Calculations on Nb5Mo4Ru (#123) with r2SCAN meta-GGA yield a lattice parameter along the a axis of 3.207 Å, a lattice constant c of 16.07 Å, a theoretical density of 9.539 g/cc, a mean NN distance of 2.773 Å and a shortest interatomic contact of 2.760 Å.